First-principles data

compound	case	theory	remark	Co 2p3/2 CLS relative to the substrate component [eV]	initial-state contribution to the Co 2p3/2 core-level shift relative to the substrate peak [eV]	screening component of the substrate-referenced cobalt 2p3/2 binding-energy shift [eV]
bare (0001)-oriented cobalt surface	surface Co atom (bonded to 9 Co, and to C of the adsorbate; 0.1 Å above the adsorbate-free surface's top heavy atom; one of 2 alike) beside reacted RuCp2 (split into C10H9Ru (on Co) and H (on Co)), areal coverage of 1.19 per square nanometer	r²SCAN ΔSCF on r²SCAN+rVV10 geometries	its lab check passed, but had no case like this; other products may be lower; about the mean of a spin-split line	-0.15	-0.15	0.00